DFT results

Calculations on the (001) facet of RhGe (rhodium germanide) (space group Pnma, no. 62) (6.5-Å-thick slab) with DFT (r2SCAN) yield a WF of 4.73 eV. With DFT-PBEsol, we obtain for the (110) facet of B2 RhZn (18.9-Å-thick slab) a WF of 4.94 eV. With DFT-PBEsol, we obtain for the (10-10) surface of SrMgAu2Ga2 (space group P-3m1) (7.7 Å film) a WF of 3.51 eV. Calculations on Li substituting for Ga (site 2 of 3) in Y2PdAu3Ga4 (space group C222) (1 in 12) with DFT (r2SCAN) yield an a of 5.999 Å, a lattice parameter b of 6.007 Å, a lattice constant c of 10.66 Å, an average distance from the dopant site to its 4 nearest neighbors of 2.592 Å and a relative change in volume per atom of -0.100 %.